TM gives La3IrNi2Sn3 in P-62m (remark: doubtful: it includes the strain energy of another functional's geometry) an E<sub>f</sub> of -0.74 eV atom⁻¹.
HSEsol gives a (110)-oriented surface of CuAuNi<sub>2</sub> in P4mm, No. 99 (thickness t = 7.7 Å) a DOS near E<sub>F</sub> (about ±0.2 eV) of 0.218 states/eV per atom, a spin polarization near E<sub>F</sub> of -9.51 % and a maximum local spin moment of 1.002 μB.
DFT-HSE06 predicts that an Ir-for-Co substitution (Ir<sub>Co</sub>) in Al<sub>6</sub>Rh<sub>2</sub>CoRu<sub>3</sub> in Cmmm, No. 65 (1 out of 4) has an energy of substitution of -1.72 eV.
DFT-PBEsol gives a (11-20)-oriented surface of Sr<sub>3</sub>SSe<sub>2</sub> in P-3m1, No. 164 (thickness t = 6.5 Å) a valence band maximum below the vacuum level of 3.78 eV.
DFT-HSE06 gives a (100)-oriented surface of Hf<sub>5</sub>CN<sub>4</sub> in C2/m, No. 12 (thickness t = 9.2 Å) an electron work function of 4.04 eV.
DFT-PBEsol predicts that IrUSi<sub>3</sub> in I4mm, No. 107 has a V/N of 16.5 Å³ per atom.
MACE-MPA-0 (machine-learned potential) predicts that FeCaPN in P4/nmm, No. 129 has a c<sub>44</sub> of 80.60 GPa, an isotropic Poisson ratio (VRH) of 0.273, a polycrystalline P-wave velocity of 7.639 km/s, a shear sound speed (polycrystalline) of 4.271 km/s and a Debye temperature from elastic constants of 599.8 K.
AM05 predicts that a (10-10)-oriented surface of InCuLa in P-62m, No. 189 (thickness t = 6.4 Å) has an electron work function of 2.06 eV.